First-principles data

aluminum [Fm-3m, No. 225], (111) cleavage through a layer of substitutional Li on Al sites, Li coverage 3.63 atoms nm⁻² or 1 per 4 primitive 1×1 cells, no net cell charge, cleavage through a 2.30 Å interlayer gap
functional: PBEsol on rescaled r2SCAN geometries
remark: not checked against measurements
rigid ΔW_sep per Li atom (doped minus pure crystal): -0.20 eV
ideal cleavage strength (rigid separation, estimated at the opening where the r2SCAN stress peaks): 11.7 GPa
relative change in maximum cleavage stress with respect to the pristine crystal, estimated at the separation where the r²SCAN traction peaks: -3.8 %